Calculated properties

We ran optB88-vdW//r2SCAN+rVV10 on an inhibitor layer of hexafluoroacetylacetone (enol) (bound by Hhfac + OH* → C5HO2F6* + H2O) on a-HfO2 slab with 6.7 surface OH per nm² (supercell area of 1.19 nm²) (remark: r2SCAN+rVV10 missed its lab check on layers' densities and losses; one patch of a glass that a learned potential made) and found that its saturation packing density, limited by available sites or by a loss of over 0.8 eV in energy gain relative to the first molecule is 2.5 molecules per nm².
We ran RPBE//r2SCAN+rVV10 on an inhibitor layer of pinacolborane (bound by HBpin → HBpin*) on bare TiN(100) (1.78 nm² cell) (remark: r2SCAN+rVV10 missed its lab check on layers' densities and losses; its electronic state is in doubt) and found that its saturation packing density, limited by available sites or by a loss of over 0.5 eV in energy gain relative to the first molecule is 2.2 molecules per nm².